{"formula": "hexagonal ScRhGe", "sg": "P-62m, #189", "case": "+0.8% [11-20] uniaxial strain", "xc": "SevenNet-l3i5 (machine-learned potential)", "volume [Å³/atom]": 17}
{"formula": "SrPbMo2O8", "sg": "I-4", "case": "+1.6% uniaxial strain along [001]", "xc": "GGA-PBEsol", "volume [Å³/atom]": 15}
{"formula": "PtTlSe", "sg": "C2/m", "xc": "r²SCAN", "volume [Å³/atom]": 26}
{"formula": "orthorhombic CoNiSi2", "sg": "Pmc21, #26", "xc": "GGA-PBEsol", "volume [Å³/atom]": 12}
{"formula": "orthorhombic Ca3ZnO4", "sg": "Amm2, #38", "xc": "MACE-MPA-0 (machine-learned potential)", "volume [Å³/atom]": 17}
{"formula": "WPtNi2Al4", "sg": "R3m", "case": "+0.75% uniaxial strain along [11-20]", "xc": "PET-OMAD-S (machine-learned potential)", "volume [Å³/atom]": 13}
{"formula": "rhombohedral Pb2CdSnTe4", "sg": "R3m, #160", "case": "-1% [0001] uniaxial strain", "xc": "HSE", "volume [Å³/atom]": 32}
{"formula": "tetragonal Ir4Zn3Sn", "sg": "I4/mmm, #139", "xc": "r²SCAN+rVV10", "volume [Å³/atom]": 14}
{"formula": "tetragonal Mg2ZrCu", "sg": "P4/mmm, #123", "xc": "EAM (force field)", "volume [Å³/atom]": 19}
{"formula": "alpha-nickel(II) molybdate", "case": "(001) in-plane biaxial strain of +1.6%", "xc": "r²SCAN+rVV10", "volume [Å³/atom]": 12}
{"formula": "Rb4BeAsP", "sg": "P1", "xc": "HSE", "volume [Å³/atom]": 38}
{"formula": "rhombohedral CsBrF2", "sg": "R-3m, #166", "xc": "SevenNet-l3i5 (machine-learned potential)", "remark": "doubtful: it relaxed to a cell whose proportions differ from the given one's by over 8%", "volume [Å³/atom]": 32}
{"formula": "tetragonal Hf4CO", "sg": "I41md, #109", "xc": "MACE-MPA-0 (machine-learned potential)", "volume [Å³/atom]": 16}
{"formula": "tetragonal Hf3Ge2", "sg": "P4/mbm, #127", "case": "(001) in-plane biaxial strain of -1.2%", "xc": "GGA-PBEsol", "volume [Å³/atom]": 18}
{"formula": "orthorhombic Fe3Pt2PdNi6", "sg": "Pmm2, #25", "xc": "HSE", "volume [Å³/atom]": 13}
{"formula": "trigonal Ca2YS3", "sg": "P-3m1, #164", "xc": "r²SCAN", "volume [Å³/atom]": 22}
{"formula": "orthorhombic SrTaNO2", "sg": "Pmc21, #26", "xc": "TPSS", "volume [Å³/atom]": 13}
{"formula": "cubic MoP2 (molybdenum diphosphide)", "sg": "Pa-3, #205", "xc": "r²SCAN", "volume [Å³/atom]": 18}
{"formula": "orthorhombic Re3Ru", "sg": "Imm2, #44", "case": "-3.6% [001] uniaxial strain", "xc": "GGA-PBEsol", "volume [Å³/atom]": 14}
{"formula": "NpN", "sg": "P63/mmc", "xc": "r²SCAN", "remark": "doubtful", "volume [Å³/atom]": 16}
{"formula": "trigonal Mg3Mn3Se2Te4", "sg": "P3m1, #156", "xc": "SevenNet-0 (machine-learned potential)", "volume [Å³/atom]": 31}
{"formula": "trigonal ordered In0.25Ga0.75As0.75Sb0.25", "sg": "P3m1, #156", "xc": "LDA", "volume [Å³/atom]": 25}
{"formula": "cubic MnHg3Se4", "sg": "P-43m, #215", "case": "antiferromagnetic order between adjacent (111) planes", "xc": "r²SCAN", "volume [Å³/atom]": 28}
{"formula": "trigonal NaBaLaBr6", "sg": "P3, #143", "case": "(0001) in-plane biaxial strain of -0.5%", "xc": "PET-MAD-S 1.6 (machine-learned potential)", "volume [Å³/atom]": 31}